{"compound": "(100) Ga5P2Sb3 surface", "space_group": "Imm2", "system": "8.3 Å thick layer", "method": "LDA", "ionisation energy [eV]": 5.1}
{"compound": "kotulskite (PdTe)", "space_group": "P63/mmc", "system": "(11-20) surface, 10.4 Å film", "method": "r²SCAN", "surface energy γ [J/m²]": 0.5}
{"compound": "NaPSe3", "space_group": "C2/m", "method": "WC", "theoretical band gap [eV]": 1.2}
{"compound": "Pt3TeSe5", "space_group": "R3", "system": "2D sheet, 1 monolayer", "method": "mBEEF", "remark": "doubtful", "EA [eV]": 4.6}